Computed values

DFT-HSE06 run on Sn₃TeS₅ in I2₁2₁2₁ finished: calculated direct band gap = 1.82 eV
DFT-HSE06 run on SbNOF₆ in P1 finished: calculated direct band gap = 5.31 eV